Calculated properties

Formula & Space group & Case & Method & Remark & E − E$_{fcc}$ [meV atom⁻¹] \\
\hline
hcp Ca & - & started as Cmcm & MACE-MPA-0 (machine-learned potential) & - & 0.44 \\
4H-Ag & P63/mmc & started as P63/mmc & DFT (LDA) & doubtful: it includes the strain energy of another functional's geometry & 2.70 \\